short-circuited TiN(111)/Al0.67Sc0.33N(0001)/TiN(111) capacitor with a wurtzite film and Ti-terminated electrodes, 8 cation planes thick, ordered alloy with zigzag chains of the rarer cation, rock-salt TiN strained to fit the film, single domain, with Y in place of all the outermost cations at its top interface, polarized toward the top interface by PBEsol with a finer k-mesh on r2SCAN+rVV10 geometries (remark: the same calculation in HSE06 missed its lab check; the electrode is strained by up to 5.6%; an interface reacted) -> n-type Schottky barrier with polarisation pointing away from the interface 0.57 eV, electron barrier height for polarization directed toward the interface 0.84 eV, φ_Bp at the interface where P points from the electrode into the film 2.31 eV, hole Schottky barrier height with polarization pointing toward the interface 2.04 eV
ferroelectric Pca2_1 Hf0.5Zr0.5O2(001) film sandwiched between Ti-terminated TiN(111) electrodes under short-circuit conditions, 8 cation planes thick, ordered alloy, rock-salt TiN strained to fit the film, abrupt single-domain model, polarization counted from cubic fluorite, with 1/2 N added for each outermost cation at its top interface, polarized toward the top interface by TASK on r2SCAN+rVV10 geometries (remark: the same calculation in HSE06 missed its lab check; a band edge is near the Fermi level in r2SCAN+rVV10, so carriers may spill into the film; electrons in the film probably pin an interface's barrier) -> electron barrier height for polarization directed toward the interface 0.22 eV